Formula & Space group & Theory & Remark & Result \\
\hline
tetragonal Mg$_{3}$TiPt$_{4}$ & P4/mmm & r²SCAN & - & single-crystal elastic constant C11 237 GPa; single-crystal elastic constant C12 81.1 GPa; single-crystal elastic constant C13 121 GPa; single-crystal elastic constant C33 184 GPa; single-crystal elastic constant C44 89.3 GPa; single-crystal elastic constant C66 62.7 GPa \\
Mg8In2Sb & C2/m & r²SCAN & - & single-crystal elastic constant C44 22.4 GPa; single-crystal elastic constant C55 15.9 GPa; single-crystal elastic constant C66 21.0 GPa; single-crystal elastic constant C15 2.3 GPa; single-crystal elastic constant C25 -0.4 GPa; single-crystal elastic constant C35 -1.1 GPa \\
monoclinic Ba$_{2}$LaNbO$_{6}$ & C2/m & r²SCAN & - & single-crystal elastic constant C11 213 GPa; single-crystal elastic constant C12 71.9 GPa; single-crystal elastic constant C13 99.7 GPa; single-crystal elastic constant C22 200 GPa; single-crystal elastic constant C23 106 GPa; single-crystal elastic constant C33 204 GPa \\
tetragonal La$_{2}$MgIr$_{3}$Ga$_{4}$ & P$\bar{4}$m2 & r²SCAN & elastically unstable & single-crystal elastic constant C11 111 GPa; single-crystal elastic constant C12 125 GPa; single-crystal elastic constant C13 107 GPa; single-crystal elastic constant C33 152 GPa; single-crystal elastic constant C44 42.8 GPa; single-crystal elastic constant C66 17.2 GPa \\